Computed values

DFT-r2SCAN predicts that monoclinic ordered K2Na0.5Li0.5BP2 (Cm, monoclinic) has a cell volume per atom of 25.8 Å³/atom.